DFT results

Interstitial C in 3C-SiC [F-43m] (3C polytype, charge +1, spin 1/2, about D2 symmetry, nucleus: C with 4 Si at 1.84 to 1.90 Å, 2.79 Å from the atom with the most spin, mean of 4 alike) was studied in r2SCAN on HSE06 geometries (remark: in a test radical the isotropic part was over 25% off the all-electron value), where its isotropic ¹³C hyperfine coupling constant equals 22.6 MHz and its ¹³C anisotropic hyperfine parameter b (A∥ = a + 2b) equals 3.59 MHz.

Within rev-vdW-DF2//r2SCAN+rVV10, PCl3 adsorbed on amorphous Si2N2O with 1.7 NH2, 3.4 OH and 3.4 NH per nm² (1.18 nm² cell) (remark: not checked against measurements; one patch of a glass that a learned potential made; the slab has a lower form) is found to have an E$_{ads}$ of the molecule (negative = bound) of -0.51 eV.

The V$_\text{Ga}$-H$_\text{i}$ complex in hexagonal GaN (q = -2, point group Cs) was studied in PBEsol at r2SCAN's lattice, where its H-N bond distance at the defect site equals 1.049 angstrom and its H···N distance from the defect H atom to the nearest acceptor it points toward equals 2.525 angstrom.

The reaction H2O(g) → OH* + H* (dissociative adsorption) at the two atoms of one dimer (bare Ge and bare Ge) on clean Ge(001)-(2×1) (2.56 nm² simulation cell) was studied in rev-vdW-DF2//r2SCAN+rVV10 (remark: r2SCAN+rVV10 missed its lab check on barriers), where its activation energy with respect to the adsorbed reactant equals 0.83 eV, its E$_{TS}$ − E(separated reactants) equals 0.35 eV and its activation energy of the reverse reaction equals 1.24 eV.

The point defect P$_\text{Si}$ in beta-Si$_{3}$N$_{4}$ [#176] (charge -2, spin 1/2, about C1 symmetry, nucleus: Si with 4 N at 1.72 to 1.75 Å, 2.89 Å from the atom with the most spin, mean of 2 alike) was studied in HSE06 (remark: this charge is never the stable one; the isotropic part lacks core polarization), where its ²⁹Si Fermi contact term equals -32.7 MHz and its axial component b of the ²⁹Si hyperfine tensor (A∥ = a + 2b) equals -1.95 MHz.

Within RPBE//r2SCAN+rVV10, the reaction H2O(g) → OH* + H* (dissociative adsorption) at neighbouring atoms of two dimers in one row (bare Ge and bare Ge) on clean Si(001)-(2×1) (2.36 nm² simulation cell) (remark: r2SCAN+rVV10 missed its lab check on barriers; a state with two lone dangling bonds may have a lower, spin-polarized form; the adsorbed state is at another site) is found to have an activation energy with respect to the adsorbed reactant of 1.08 eV.

Within r2SCAN with semicore states, a Zn atom (bonded to 4 O at 1.96 to 2.05 Å) in amorphous indium-zinc oxide (2:1 In:Zn) (no defects, quench #2) (remark: such values missed their lab check; a learned potential made the glass) is found to have a zinc-67 quadrupolar coupling C_Q of 9.5 MHz.

Within r2SCAN+rVV10, (Mg, Ti)-codoped w-Al$_{0.67}$Sc$_{0.33}$N with Mg on 8.33% and Ti on 8.33% of cation sites (unstressed, disorder represented by a single Al$_{24}$Sc$_{16}$Ti$_{4}$Mg$_{4}$N$_{48}$ quasirandom cell) (remark: this method missed its lab check) is found to have an ion-clamped dielectric constant perpendicular to c of 5.33 and an extraordinary component of the high-frequency dielectric tensor, E ∥ c of 5.71.

Within r²SCAN, an H atom (of a hydroxyl; nearest O at 0.978 and 2.04 Å; its O has Ga at 2.07 Å (which has 5 O), In at 2.24 Å (6 O), In at 2.26 Å (6 O)) at interstitial H (charge +1; as a hydroxyl; nearest metals In at 2.4 Å, Ga at 2.5 Å, In at 2.6 Å, Ga at 3.0 Å and Ga at 3.4 Å) in amorphous indium-gallium oxide (1:5 In:Ga) (remark: such values missed their lab check, which had only other elements; a learned potential made the glass) is found to have a C_Q(²H) of 0.259 MHz and an electric field gradient asymmetry parameter of 0.04.

the dissociation of protonated C$_{4}$H$_{7}$NO$_{4}$ in water (C$_{4}$H$_{8}$NO$_{4}$⁺ ⇌ C$_{4}$H$_{7}$NO$_{4}$ + H⁺) (ligand, in any protonation state: L-aspartate) was studied in PBE0-D3(BJ)/SMD//B3LYP-D4 with 12 explicit outer waters (remark: the method's mean absolute error on like measurements is 1.6 log units), where its negative base-10 logarithm of the acid dissociation constant at 25 °C equals 1.6.

Within CCSD(T)//ωB97X-D3(BJ), the gas-phase EI fragmentation AlI$_{3}$ + e⁻ → [AlI$_{2}$]⁺ + I + 2e⁻ (remark: not checked against measurements) is found to have a minimum energy thermochemically required for the reaction at 0 K of 10.46 eV.

H loss from BHN(C(CH$_{3}$)(NCH$_{3}$))(CH$_{3}$)* to give BN(C(CH$_{3}$)(NCH$_{3}$))(CH$_{3}$)* + H* on the Ni(111) facet was studied in harmonic transition-state theory on RPBE//rev-vdW-DF2, where its log10(k$_{f}$/s⁻¹) at 200 °C equals 13.0, its log10(k$_{f}$/s⁻¹) at 300 °C equals 13.1, its log10(k$_{f}$/s⁻¹) at 400 °C equals 13.1 and its log10 of the backward rate constant in site⁻¹ s⁻¹ at 300 °C and unit coverages equals 8.9.